Calculated properties

| Compound | Functional | Remark | Nearest W neighbor distance at the minimum-energy binding site [angstrom] | Vertical distance above the outermost atom of the clean surface, at the minimum-energy site [angstrom] | Bader charge at the lowest-energy site [e] | Hirshfeld spin moment (absolute value) of the adsorbed atom at its global-minimum adsorption site [μ_B] |
|---|---|---|---|---|---|---|
| isolated W adatom on W(110) with 0.25 ML of Sb substituted into the surface layer | r2SCAN+rVV10 | the adatom is metastable, as it's lower once it enters or rearranges the surface; the adatom is partly embedded, or the surface buckles under it; the added element's arrangement is assumed | 2.46 | 0.81 | -0.16 | 0.00 |